Relaxed structures from a DFT study of Cl substituting for Sc at the coincidence interface of Al3Sc(111) with N-terminated wurtzite AlN(000-1)

They can include metastable forms and reference structures, such as a clean host or a free molecule. Learned potentials proposed many of the starting structures, and made any amorphous part.

A periodic cell (Al133ClN52Sc26), relaxed in r2SCAN with the first 42 atoms held:
212
Lattice="11.5584 0 0 -5.7792 10.0099 0 0.4357 -1.8215 26.6868" pbc="T T T"
Al 9.463 2.091 21.524
N 1.896 -0.734 21.646
N 5.02 0.044 21.645
N 8.093 0.797 21.587
N -0.288 1.554 21.588
N 5.932 3.157 21.632
N -2.54 3.924 21.591
N 0.586 4.606 21.641
N 3.678 5.422 21.628
N -1.651 6.96 21.646
N 4.521 8.515 21.634
N 2.839 2.342 21.706
N 6.767 6.238 21.708
N 1.432 7.695 21.701
Al 0.093 -0.245 22.242
Al 3.24 0.523 22.241
Al 6.345 1.363 22.238
Al 4.173 3.673 22.249
Al -1.172 5.153 22.244
Al 1.919 5.875 22.246
Al 4.947 6.727 22.242
Al -3.413 7.491 22.241
Al -0.34 8.261 22.237
Al 8.54 -0.987 22.253
Al 1.031 2.829 22.266
Al 7.252 4.425 22.26
Al 2.216 -0.417 24.783
Al 5.123 -0.433 24.786
Al 5.075 4.538 24.823
Al 2.209 4.629 24.821
Al -2.12 7.066 24.789
Al 3.72 7.064 24.816
Al 8.05 -0.421 24.884
Al 10.939 -0.405 24.853
Al 6.552 2.018 24.858
Al 0.74 2.106 24.886
Sc 3.612 2.074 24.883
Al 7.989 4.525 24.888
Al -0.712 4.599 24.859
Sc 6.587 7.032 24.88
Sc 0.801 7.121 24.885
Sc 9.444 2.069 24.973
Al 3.23 2.199 0.539
Al 1.767 4.732 0.545
Al 4.669 4.696 0.525
Al 0.323 7.219 0.522
Al 6.1 7.192 0.542
Al -3.994 9.725 0.541
Al -1.121 9.713 0.54
Al 1.808 9.713 0.54
Al 4.684 9.722 0.523
Sc 0.361 2.23 0.586
Sc 6.124 2.173 0.58
Al 9.027 2.199 0.575
Al -1.113 4.731 0.582
Al 7.541 4.695 0.578
Sc -2.59 7.222 0.584
Sc 3.227 7.213 0.583
Al 0.336 0.527 2.939
Sc 3.22 0.525 2.922
Al 6.116 0.519 2.92
Sc 9.009 0.516 2.919
Al -1.108 3.028 2.95
Al 1.776 3.03 2.929
Al 4.665 3.019 2.923
Al 7.559 3.02 2.943
Al -2.565 5.529 2.946
Sc 0.333 5.54 2.928
Al 3.217 5.534 2.931
Sc 6.099 5.525 2.922
Al -4.014 8.032 2.931
Al -1.122 8.034 2.925
Al 1.781 8.033 2.925
Al 4.665 8.028 2.937
Al 1.766 1.35 5.306
Al 4.669 1.347 5.284
Al 7.565 1.327 5.297
Al 10.437 1.337 5.316
Al 6.101 3.85 5.295
Sc 8.998 3.846 5.335
Al 0.335 3.85 5.315
Sc 3.213 3.852 5.281
Al -1.105 6.343 5.304
Al 7.53 6.344 5.301
Al 1.772 6.352 5.316
Al 4.653 6.352 5.306
Al -2.564 8.845 5.293
Sc 0.329 8.849 5.271
Al 3.216 8.844 5.305
Sc 6.106 8.852 5.32
Al 4.608 -0.348 7.641
Al 3.245 2.12 7.641
Sc 6.145 2.139 7.644
Sc -2.597 7.123 7.629
Al 7.499 -0.367 7.68
Al 10.374 -0.316 7.653
Sc 0.317 2.185 7.701
Al 8.986 2.172 7.717
Al 1.796 4.644 7.698
Al -1.103 4.66 7.718
Al 4.673 4.653 7.658
Al 7.532 4.657 7.69
Al 0.307 7.161 7.67
Sc 3.211 7.169 7.724
Al 6.095 7.188 7.69
Al 1.824 -0.293 7.751
Al 0.237 0.435 9.906
Al 4.702 2.821 9.894
Al -1.299 8.038 9.899
Al 5.88 0.317 10.022
Al 2.034 2.919 9.989
Al 3.292 5.45 10.036
Al -4.085 8.108 9.954
Sc 8.805 0.516 10.083
Al 7.504 3.036 10.12
Sc 0.379 5.4 10.142
Al -2.578 5.458 10.076
Sc 6.124 5.554 10.065
Al 1.677 7.946 10.051
Al -1.144 2.959 10.178
Al 4.648 8.119 10.229
Sc 3.367 0.576 12.001
Cl 0.808 0.591 12.141
Sc 3.883 3.801 12.293
Al -3.188 7.274 12.296
Sc -0.032 8.351 12.302
Al 6.39 1.499 12.356
Al 9.171 2.259 12.425
Al 0.889 3.168 12.37
Al 7.384 4.458 12.431
Al 1.982 6.177 12.446
Al 4.806 6.563 12.408
Al 2.936 8.894 12.411
Al -1.34 4.995 12.451
N 3.259 0.571 14.175
N -3.426 7.493 14.214
N 8.611 -0.968 14.34
N 6.39 1.356 14.307
N 9.455 2.103 14.328
N 0.971 2.916 14.278
N 5.016 6.748 14.32
N 4.11 3.658 14.358
N 7.222 4.441 14.356
N -1.213 5.184 14.368
N 1.901 5.971 14.386
N -0.298 8.28 14.361
Al 1.922 -0.708 14.839
N 0.134 -0.192 14.84
Al 5.013 0.08 14.817
Al 2.772 2.343 14.804
Al 6.786 6.246 14.839
Al -1.646 6.999 14.844
Al 8.154 0.816 14.877
Al -0.336 1.599 14.913
Al 5.892 3.151 14.852
Al -2.556 3.899 14.88
Al 0.569 4.7 14.883
Al 3.681 5.461 14.887
Al 1.483 7.765 14.889
Al 4.596 8.528 14.928
N 5.025 0.073 16.732
N 2.779 2.34 16.718
N 6.794 6.238 16.745
N -1.653 6.977 16.748
N 2.014 -0.75 16.763
N 8.14 0.826 16.803
N -0.347 1.682 16.843
N 5.903 3.138 16.755
N -2.555 3.902 16.804
N 0.582 4.68 16.776
N 3.683 5.434 16.784
N 1.45 7.756 16.778
N 4.513 8.458 16.826
Al 0.146 -0.221 17.059
Al 8.562 -1.001 17.324
Al 3.254 0.561 17.303
Al 6.34 1.346 17.283
Al 1.034 2.892 17.312
Al 4.114 3.629 17.276
Al 7.216 4.443 17.283
Al -1.196 5.194 17.287
Al 1.907 5.963 17.309
Al 5.013 6.713 17.329
Al -3.414 7.491 17.317
Al -0.327 8.276 17.279
Al 9.454 2.121 17.364
N 0.141 -0.242 19.11
N 8.539 -1.01 19.216
N 3.241 0.566 19.21
N 6.318 1.34 19.182
N 1.068 2.87 19.206
N 4.128 3.632 19.19
N 7.216 4.448 19.189
N -1.186 5.198 19.187
N 1.9 5.944 19.211
N 5.015 6.709 19.225
N -3.428 7.475 19.219
N -0.324 8.266 19.197
N 9.451 2.103 19.35
Al -0.211 1.531 19.65
Al 1.893 -0.729 19.715
Al 5.003 0.046 19.742
Al 8.042 0.747 19.688
Al 5.904 3.145 19.734
Al -2.567 4.002 19.686
Al 0.585 4.649 19.747
Al 3.681 5.428 19.735
Al -1.648 6.985 19.744
Al 4.57 8.523 19.71
Al 2.829 2.353 19.775
Al 6.776 6.232 19.778
Al 1.438 7.717 19.768

A periodic cell (Al133ClN52Sc26), relaxed in r2SCAN with the first 42 atoms held:
212
Lattice="11.5584 0 0 -5.7792 10.0099 0 0.4357 -1.8215 26.6868" pbc="T T T"
Al 9.463 2.091 21.524
N 1.896 -0.734 21.646
N 5.02 0.044 21.645
N 8.093 0.797 21.587
N -0.288 1.554 21.588
N 5.932 3.157 21.632
N -2.54 3.924 21.591
N 0.586 4.606 21.641
N 3.678 5.422 21.628
N -1.651 6.96 21.646
N 4.521 8.515 21.634
N 2.839 2.342 21.706
N 6.767 6.238 21.708
N 1.432 7.695 21.701
Al 0.093 -0.245 22.242
Al 3.24 0.523 22.241
Al 6.345 1.363 22.238
Al 4.173 3.673 22.249
Al -1.172 5.153 22.244
Al 1.919 5.875 22.246
Al 4.947 6.727 22.242
Al -3.413 7.491 22.241
Al -0.34 8.261 22.237
Al 8.54 -0.987 22.253
Al 1.031 2.829 22.266
Al 7.252 4.425 22.26
Al 2.216 -0.417 24.783
Al 5.123 -0.433 24.786
Al 5.075 4.538 24.823
Al 2.209 4.629 24.821
Al -2.12 7.066 24.789
Al 3.72 7.064 24.816
Al 8.05 -0.421 24.884
Al 10.939 -0.405 24.853
Al 6.552 2.018 24.858
Al 0.74 2.106 24.886
Sc 3.612 2.074 24.883
Al 7.989 4.525 24.888
Al -0.712 4.599 24.859
Sc 6.587 7.032 24.88
Sc 0.801 7.121 24.885
Sc 9.444 2.069 24.973
Al 3.226 2.227 0.542
Al 4.664 4.724 0.524
Al 1.761 4.763 0.543
Al 0.317 7.248 0.525
Al 6.094 7.22 0.541
Al -1.127 9.744 0.539
Al 1.801 9.743 0.543
Al -4 9.754 0.54
Al 4.678 9.75 0.521
Sc 6.116 2.203 0.584
Al 9.019 2.226 0.58
Sc 0.357 2.263 0.583
Al 7.535 4.722 0.575
Al -1.119 4.761 0.579
Sc 3.219 7.241 0.583
Sc -2.594 7.251 0.583
Al 0.326 0.584 2.924
Sc 3.21 0.579 2.922
Al 6.102 0.575 2.93
Sc 8.997 0.569 2.927
Al -1.121 3.084 2.945
Al 1.771 3.089 2.93
Al 4.655 3.073 2.938
Al 7.543 3.073 2.949
Al -2.577 5.582 2.945
Sc 0.322 5.593 2.922
Al 3.207 5.584 2.938
Sc 6.088 5.578 2.919
Al -4.022 8.082 2.92
Al -1.13 8.089 2.924
Al 1.772 8.085 2.932
Al 4.653 8.08 2.924
Al 1.749 1.424 5.292
Al 4.653 1.42 5.306
Al 7.535 1.41 5.313
Al 10.413 1.411 5.304
Al 0.317 3.942 5.3
Sc 3.202 3.921 5.318
Al 6.087 3.928 5.313
Sc 8.978 3.921 5.335
Al -1.128 6.428 5.295
Al 1.761 6.43 5.308
Al 4.638 6.43 5.305
Al 7.513 6.421 5.298
Al -2.58 8.92 5.283
Sc 0.317 8.927 5.282
Al 3.202 8.925 5.314
Sc 6.087 8.926 5.271
Al 1.764 -0.192 7.641
Al 4.581 -0.247 7.64
Sc 0.278 2.311 7.628
Sc -2.631 7.243 7.646
Al 7.494 -0.255 7.695
Al 10.415 -0.221 7.67
Al 3.202 2.191 7.748
Sc 6.103 2.255 7.697
Al 8.956 2.25 7.716
Al -1.141 4.782 7.689
Al 1.77 4.759 7.693
Al 4.688 4.807 7.651
Al 7.537 4.765 7.717
Al 0.283 7.26 7.658
Sc 3.193 7.267 7.723
Al 6.081 7.323 7.68
Al 0.411 0.724 9.896
Al 4.629 3.198 9.899
Al -1.321 8.15 9.897
Al 5.884 0.402 9.985
Al 1.874 3.099 9.961
Al 1.666 8.056 10.032
Al -4.081 8.386 10.02
Sc 8.853 0.593 10.141
Al -1.172 3.125 10.072
Al -2.529 5.609 10.118
Sc 0.341 5.551 10.066
Sc 6.195 5.748 10.081
Al 4.634 8.21 10.055
Al 7.503 3.129 10.171
Al 3.296 5.545 10.225
Sc 3.189 0.421 11.997
Cl 4.492 2.613 12.126
Sc 0.056 -0.516 12.314
Al 0.703 2.733 12.309
Al -3.295 7.348 12.335
Sc -0.054 8.372 12.29
Al 6.691 1.25 12.37
Al 7.535 4.555 12.414
Al -1.229 4.999 12.431
Al 1.872 6.194 12.409
Al 4.814 6.645 12.4
Al 9.383 2.273 12.455
Al 2.942 8.839 12.457
N 3.242 0.517 14.17
N 1.011 2.841 14.231
N 6.423 1.32 14.278
N 7.254 4.396 14.313
N 1.927 5.915 14.32
N 5.001 6.665 14.322
N -3.422 7.431 14.277
N 0.133 -0.255 14.382
N 9.473 2.077 14.376
N -1.173 5.16 14.358
N -0.296 8.247 14.354
N 2.814 9.009 14.406
Al 1.943 -0.758 14.816
Al 5.02 0.052 14.804
Al 2.806 2.318 14.828
N 4.135 3.611 14.792
Al 0.609 4.635 14.842
Al 6.782 6.175 14.843
Al -1.627 6.96 14.849
Al 8.165 0.789 14.908
Al -0.307 1.552 14.867
Al 5.918 3.12 14.88
Al -2.525 3.882 14.878
Al 3.682 5.388 14.921
Al 1.478 7.714 14.88
Al 4.576 8.461 14.896
N 1.932 -0.769 16.73
N 5.018 0.05 16.722
N 2.736 2.257 16.749
N 6.796 6.19 16.747
N 8.149 0.792 16.821
N -0.323 1.57 16.792
N 5.998 3.089 16.788
N -2.519 3.878 16.803
N 0.599 4.632 16.75
N 3.668 5.486 16.823
N -1.648 6.959 16.753
N 1.453 7.72 16.773
N 4.584 8.485 16.787
Al 4.128 3.604 17.072
Al 8.578 -1.03 17.3
Al 0.151 -0.25 17.265
Al 3.235 0.527 17.3
Al 6.35 1.315 17.305
Al 9.471 2.084 17.342
Al 1.037 2.84 17.305
Al 7.247 4.405 17.306
Al -1.172 5.172 17.279
Al 1.906 5.936 17.326
Al 5.024 6.699 17.33
Al -3.425 7.458 17.296
Al -0.319 8.256 17.276
N 4.134 3.615 19.128
N 8.554 -1.034 19.2
N 0.144 -0.255 19.174
N 3.24 0.533 19.208
N 6.324 1.312 19.197
N 1.054 2.851 19.201
N 7.232 4.439 19.203
N -1.177 5.186 19.182
N 1.893 5.926 19.222
N 5.025 6.709 19.226
N -3.425 7.468 19.206
N -0.317 8.253 19.195
N 9.468 2.086 19.338
Al 1.915 -0.749 19.743
Al 5.007 0.03 19.745
Al 8.051 0.729 19.683
Al -0.209 1.533 19.685
Al 2.845 2.35 19.741
Al 5.892 3.135 19.711
Al -2.557 3.992 19.685
Al 3.688 5.395 19.706
Al -1.642 6.973 19.737
Al 4.561 8.494 19.739
Al 0.587 4.634 19.75
Al 6.782 6.22 19.778
Al 1.442 7.7 19.767

A periodic cell (Al133ClN52Sc26), relaxed in r2SCAN with the first 42 atoms held:
212
Lattice="11.5584 0 0 -5.7792 10.0099 0 0.4357 -1.8215 26.6868" pbc="T T T"
Al 9.463 2.091 21.524
N 1.896 -0.734 21.646
N 5.02 0.044 21.645
N 8.093 0.797 21.587
N -0.288 1.554 21.588
N 5.932 3.157 21.632
N -2.54 3.924 21.591
N 0.586 4.606 21.641
N 3.678 5.422 21.628
N -1.651 6.96 21.646
N 4.521 8.515 21.634
N 2.839 2.342 21.706
N 6.767 6.238 21.708
N 1.432 7.695 21.701
Al 0.093 -0.245 22.242
Al 3.24 0.523 22.241
Al 6.345 1.363 22.238
Al 4.173 3.673 22.249
Al -1.172 5.153 22.244
Al 1.919 5.875 22.246
Al 4.947 6.727 22.242
Al -3.413 7.491 22.241
Al -0.34 8.261 22.237
Al 8.54 -0.987 22.253
Al 1.031 2.829 22.266
Al 7.252 4.425 22.26
Al 2.216 -0.417 24.783
Al 5.123 -0.433 24.786
Al 5.075 4.538 24.823
Al 2.209 4.629 24.821
Al -2.12 7.066 24.789
Al 3.72 7.064 24.816
Al 8.05 -0.421 24.884
Al 10.939 -0.405 24.853
Al 6.552 2.018 24.858
Al 0.74 2.106 24.886
Sc 3.612 2.074 24.883
Al 7.989 4.525 24.888
Al -0.712 4.599 24.859
Sc 6.587 7.032 24.88
Sc 0.801 7.121 24.885
Sc 9.444 2.069 24.973
Al 3.253 2.22 0.54
Al 4.691 4.716 0.522
Al 1.789 4.754 0.541
Al 0.344 7.24 0.524
Al 6.123 7.212 0.543
Al -3.972 9.743 0.539
Al -1.1 9.734 0.542
Al 1.829 9.733 0.541
Al 4.706 9.741 0.524
Sc 6.146 2.192 0.581
Al 9.048 2.217 0.576
Sc 0.382 2.252 0.581
Al 7.562 4.716 0.579
Al -1.093 4.753 0.577
Sc -2.565 7.243 0.587
Sc 3.247 7.235 0.583
Al 0.377 0.564 2.924
Sc 3.261 0.561 2.922
Al 6.155 0.553 2.93
Sc 9.048 0.554 2.921
Al -1.07 3.07 2.943
Al 1.817 3.072 2.918
Al 4.707 3.055 2.923
Al 7.597 3.059 2.942
Al -2.525 5.571 2.949
Sc 0.372 5.579 2.917
Al 3.257 5.571 2.924
Sc 6.139 5.564 2.927
Al -3.967 8.068 2.93
Al -1.079 8.072 2.938
Al 1.818 8.07 2.937
Al 4.702 8.064 2.93
Al 1.821 1.403 5.282
Al 4.724 1.401 5.291
Al 7.621 1.383 5.298
Al 10.496 1.391 5.296
Al 0.389 3.921 5.295
Sc 3.273 3.904 5.269
Al 6.161 3.916 5.302
Sc 9.051 3.904 5.333
Al -1.055 6.404 5.312
Al 1.834 6.406 5.305
Al 4.714 6.403 5.314
Al 7.599 6.409 5.314
Al -2.51 8.9 5.305
Sc 0.381 8.906 5.318
Al 3.273 8.898 5.306
Sc 6.158 8.9 5.283
Al 1.862 -0.217 7.643
Al 3.316 2.198 7.638
Sc 6.228 2.231 7.624
Sc 0.395 2.283 7.645
Al 0.407 7.173 7.648
Al 7.603 -0.285 7.691
Al 4.662 -0.244 7.748
Al 10.511 -0.248 7.66
Al 9.078 2.224 7.686
Al -1.055 4.726 7.714
Al 1.889 4.708 7.678
Al 4.746 4.729 7.668
Al 7.616 4.755 7.716
Sc -2.511 7.223 7.696
Sc 3.283 7.237 7.725
Al 6.177 7.274 7.697
Al 0.519 0.691 9.897
Al 4.786 2.903 9.89
Al -0.951 8.024 9.894
Al 6.114 0.456 9.955
Al 2.106 2.963 10.021
Al 4.733 8.17 10.037
Al -4.015 8.341 9.983
Sc 8.999 0.556 10.066
Al -1.07 3.01 10.116
Al 7.66 3.076 10.064
Sc 0.469 5.396 10.077
Al 3.378 5.519 10.052
Sc 6.233 5.669 10.14
Al -2.451 5.566 10.172
Al 1.742 8.008 10.231
Sc 3.138 0.658 11.999
Cl -1.392 8.444 12.116
Sc 0.087 -0.505 12.303
Al 6.415 1.635 12.308
Sc 3.888 3.833 12.301
Al 9.332 2.181 12.437
Al 0.822 2.787 12.351
Al 7.444 4.366 12.447
Al -1.22 4.828 12.415
Al 1.931 6.143 12.397
Al 4.762 6.672 12.444
Al -3.659 7.217 12.353
Al 3.014 8.926 12.417
N 3.203 0.559 14.17
N 6.338 1.323 14.233
N 0.956 2.868 14.3
N -1.226 5.156 14.315
N 1.864 5.968 14.32
N -3.473 7.42 14.254
N 2.751 9.014 14.336
N 0.104 -0.24 14.378
N 9.432 2.055 14.366
N 4.082 3.641 14.361
N 7.223 4.394 14.364
N 4.979 6.694 14.384
Al 1.915 -0.75 14.806
Al 4.982 0.037 14.828
Al 2.752 2.323 14.811
Al 5.868 3.117 14.842
Al 0.55 4.675 14.848
N -0.35 8.25 14.785
Al 8.09 0.786 14.865
Al -0.35 1.555 14.875
Al -2.554 3.866 14.878
Al 3.634 5.438 14.894
Al 6.75 6.179 14.877
Al -1.669 6.954 14.877
Al 1.414 7.75 14.915
Al 4.532 8.49 14.885
N 1.916 -0.75 16.723
N 2.757 2.335 16.722
N 5.89 3.123 16.747
N 4.968 0.129 16.754
N 8.1 0.802 16.795
N -0.343 1.575 16.798
N -2.557 3.86 16.803
N 0.556 4.656 16.754
N 3.654 5.415 16.787
N 6.761 6.2 16.767
N -1.738 6.903 16.786
N 1.504 7.708 16.811
N 4.551 8.5 16.78
Al -0.349 8.258 17.071
Al 8.556 -1.015 17.318
Al 0.13 -0.247 17.262
Al 3.214 0.561 17.3
Al 6.306 1.338 17.301
Al 9.439 2.076 17.335
Al 1.013 2.866 17.285
Al 4.101 3.613 17.276
Al 7.208 4.411 17.288
Al -1.219 5.166 17.303
Al 1.888 5.934 17.329
Al 4.989 6.702 17.309
Al -3.458 7.464 17.317
N -0.336 8.258 19.135
N 8.543 -1.016 19.212
N 0.129 -0.254 19.172
N 3.213 0.551 19.208
N 6.313 1.335 19.194
N 1.047 2.854 19.188
N 4.12 3.621 19.191
N 7.209 4.435 19.192
N -1.193 5.179 19.197
N 1.887 5.92 19.223
N 4.995 6.709 19.211
N -3.452 7.477 19.22
N 9.453 2.086 19.335
Al 1.899 -0.744 19.746
Al 4.997 0.018 19.715
Al 8.036 0.738 19.688
Al -0.222 1.536 19.676
Al 5.896 3.134 19.74
Al -2.573 3.99 19.685
Al 3.667 5.417 19.735
Al -1.645 6.988 19.714
Al 1.409 7.712 19.735
Al 4.544 8.501 19.739
Al 2.817 2.343 19.771
Al 0.573 4.636 19.751
Al 6.763 6.224 19.773

A periodic cell (Al133ClN52Sc26), relaxed in r2SCAN with the first 42 atoms held:
212
Lattice="11.5584 0 0 -5.7792 10.0099 0 0.4357 -1.8215 26.6868" pbc="T T T"
Al 9.463 2.091 21.524
N 1.896 -0.734 21.646
N 5.02 0.044 21.645
N 8.093 0.797 21.587
N -0.288 1.554 21.588
N 5.932 3.157 21.632
N -2.54 3.924 21.591
N 0.586 4.606 21.641
N 3.678 5.422 21.628
N -1.651 6.96 21.646
N 4.521 8.515 21.634
N 2.839 2.342 21.706
N 6.767 6.238 21.708
N 1.432 7.695 21.701
Al 0.093 -0.245 22.242
Al 3.24 0.523 22.241
Al 6.345 1.363 22.238
Al 4.173 3.673 22.249
Al -1.172 5.153 22.244
Al 1.919 5.875 22.246
Al 4.947 6.727 22.242
Al -3.413 7.491 22.241
Al -0.34 8.261 22.237
Al 8.54 -0.987 22.253
Al 1.031 2.829 22.266
Al 7.252 4.425 22.26
Al 2.216 -0.417 24.783
Al 5.123 -0.433 24.786
Al 5.075 4.538 24.823
Al 2.209 4.629 24.821
Al -2.12 7.066 24.789
Al 3.72 7.064 24.816
Al 8.05 -0.421 24.884
Al 10.939 -0.405 24.853
Al 6.552 2.018 24.858
Al 0.74 2.106 24.886
Sc 3.612 2.074 24.883
Al 7.989 4.525 24.888
Al -0.712 4.599 24.859
Sc 6.587 7.032 24.88
Sc 0.801 7.121 24.885
Sc 9.444 2.069 24.973
Al 3.219 2.223 0.536
Al 4.659 4.718 0.519
Al 1.756 4.756 0.537
Al 0.312 7.244 0.52
Al 6.09 7.215 0.535
Al -4.004 9.748 0.536
Al -1.132 9.738 0.533
Al 1.796 9.736 0.536
Al 4.675 9.745 0.516
Sc 6.112 2.196 0.573
Al 9.015 2.22 0.571
Sc 0.351 2.256 0.575
Al 7.529 4.718 0.568
Al -1.123 4.757 0.574
Sc -2.599 7.246 0.576
Sc 3.215 7.237 0.573
Al 0.318 0.572 2.917
Sc 3.2 0.57 2.915
Al 6.093 0.561 2.914
Sc 8.991 0.558 2.912
Al -1.127 3.073 2.935
Al 1.759 3.077 2.914
Al 4.645 3.062 2.916
Al 7.537 3.062 2.932
Al -2.586 5.575 2.935
Sc 0.313 5.584 2.914
Al 3.198 5.574 2.917
Sc 6.081 5.568 2.91
Al -4.027 8.073 2.915
Al -1.142 8.079 2.916
Al 1.761 8.077 2.916
Al 4.649 8.073 2.912
Al 1.73 1.407 5.279
Al 4.635 1.402 5.278
Al 7.53 1.393 5.28
Al 10.404 1.395 5.295
Al 0.301 3.921 5.284
Sc 3.183 3.906 5.277
Al 6.074 3.911 5.279
Sc 8.962 3.907 5.313
Al -1.144 6.417 5.285
Al 1.746 6.416 5.284
Al 4.633 6.419 5.277
Al 7.505 6.41 5.287
Al -2.595 8.906 5.276
Sc 0.304 8.915 5.27
Al 3.194 8.91 5.282
Sc 6.079 8.91 5.273
Al 4.558 -0.256 7.643
Sc 6.097 2.23 7.62
Sc 0.264 2.294 7.629
Al 4.674 4.79 7.588
Sc -2.647 7.219 7.639
Al 0.273 7.244 7.642
Al 7.515 -0.28 7.661
Al 1.755 -0.213 7.67
Al 10.397 -0.235 7.661
Al 3.18 2.189 7.68
Al 8.947 2.238 7.697
Al 1.756 4.74 7.663
Al 7.513 4.738 7.702
Al -1.165 4.759 7.677
Sc 3.196 7.246 7.651
Al 6.07 7.293 7.685
Al 4.625 3.143 9.752
Al 5.954 0.381 9.893
Al 0.351 0.69 9.9
Al 1.846 3.074 9.947
Al -1.29 8.108 9.871
Al -1.22 3.117 10.045
Al 3.234 5.582 10.046
Al 1.706 8.016 9.988
Al 4.614 8.171 10.046
Al -4.074 8.335 10.027
Sc 8.822 0.562 10.142
Al 7.457 3.068 10.131
Sc 0.324 5.541 10.064
Al -2.592 5.555 10.09
Sc 6.112 5.649 10.106
Cl 4.282 1.504 11.761
Sc -0.015 8.374 12.249
Sc 0.114 -0.576 12.299
Al 6.874 1.272 12.347
Al 0.673 2.719 12.299
Sc 3.594 3.835 12.29
Al -3.307 7.255 12.304
Al 7.516 4.452 12.42
Al -1.272 4.997 12.422
Al 1.9 6.27 12.414
Al 4.773 6.659 12.441
Al 9.458 2.265 12.462
Al 2.933 8.842 12.485
N 6.427 1.318 14.235
N 1.032 2.845 14.237
N -3.419 7.454 14.238
N 4.114 3.63 14.321
N 7.253 4.395 14.329
N 1.928 5.91 14.345
N -0.298 8.263 14.331
N 8.607 -0.984 14.436
N 0.158 -0.251 14.375
N 9.496 2.079 14.39
N -1.178 5.167 14.35
N 5.019 6.687 14.373
N 3.261 0.529 14.572
Al 5.9 3.113 14.807
Al 0.6 4.637 14.841
Al 6.8 6.191 14.841
Al -1.624 6.98 14.833
Al 1.967 -0.739 14.871
Al 5.016 0.051 14.856
Al 8.175 0.801 14.913
Al -0.284 1.543 14.867
Al 2.81 2.288 14.864
Al -2.519 3.881 14.877
Al 3.695 5.411 14.907
Al 1.474 7.731 14.866
Al 4.595 8.487 14.905
N 5.915 3.106 16.728
N 6.809 6.191 16.746
N -1.647 6.969 16.745
N 1.904 -0.791 16.787
N 5.085 0.033 16.773
N 8.152 0.815 16.825
N -0.297 1.573 16.799
N 2.792 2.373 16.772
N -2.527 3.877 16.802
N 0.587 4.639 16.75
N 3.695 5.42 16.796
N 1.466 7.71 16.768
N 4.581 8.487 16.799
Al 3.255 0.538 17.192
Al 8.575 -1.023 17.293
Al 0.15 -0.255 17.291
Al 6.354 1.328 17.307
Al 9.488 2.09 17.34
Al 1.048 2.863 17.311
Al 4.135 3.618 17.296
Al 7.232 4.402 17.278
Al -1.181 5.181 17.276
Al 1.911 5.926 17.307
Al 5.035 6.698 17.312
Al -3.421 7.457 17.317
Al -0.301 8.248 17.293
N 8.551 -1.029 19.197
N 0.138 -0.252 19.192
N 3.243 0.544 19.166
N 6.331 1.335 19.198
N 1.06 2.854 19.206
N 4.146 3.624 19.203
N 7.225 4.431 19.185
N -1.176 5.187 19.18
N 1.905 5.924 19.209
N 5.021 6.706 19.214
N -3.421 7.46 19.22
N -0.313 8.245 19.206
N 9.473 2.09 19.337
Al 1.924 -0.742 19.727
Al 5.002 0.036 19.726
Al 8.054 0.734 19.681
Al -0.208 1.536 19.688
Al 5.915 3.135 19.745
Al -2.557 3.992 19.679
Al 0.589 4.636 19.75
Al 3.687 5.416 19.734
Al -1.64 6.971 19.745
Al 4.559 8.498 19.738
Al 2.838 2.331 19.754
Al 6.782 6.218 19.777
Al 1.445 7.701 19.767
